- near-interface H interstitial in SiO2/Si(111), within amorphous SiO2, 5.3 Å off interface 2, attached to 1 O in charge state q = +1, to 1 Si in charge state q = -1: HISS (remark: one site in one model; a metastable level in HSE06; the same calculation in HSE06 missed its lab check) transition level above valence band of Si (0/-1) 1.16 eV